First-principles data

- one additional Ar atom incorporated in an amorphous MoN matrix, average over simulation cells: r²SCAN (remark: not checked against measurements; the glass itself settled at a site, which makes this unsure; a most stable site has a host atom moved to another place, and a lower one may have been missed; a site's energy may be too low, if the glass itself settled; a learned potential made the glass) zero-point correction to the solution energy at the most stable site (from Ar gas) 0.04 eV
- one additional Cl atom incorporated in an amorphous Ir45Ta55 matrix, average over simulation cells: r²SCAN (remark: not checked against measurements; the glass itself settled at a site, which makes this unsure; a most stable site has a host atom moved to another place, and a lower one may have been missed; a site's energy may be too low, if the glass itself settled; a learned potential made the glass) zero-point correction to the solution energy at the most stable site from Cl2 gas 0.03 eV
- an extra H atom in amorphous Ta4N, mean over cells: r²SCAN (remark: not checked against measurements; a learned potential made the glass) zero-point correction to the solution energy at the most stable site from H2 gas 0.07 eV, ZPE correction to E_perm from H2 gas 0.05 eV, ΔZPE of the diffusion activation energy -0.01 eV